compound; space group; system; theory; remark; activation volume of migration in the basal plane [Å3]; Vineyard attempt frequency in the basal plane [THz]
Hf2Si; I4/mcm; interstitial Si; r²SCAN; "not checked against measurements; a lower path may exist"; 0.6; 9.4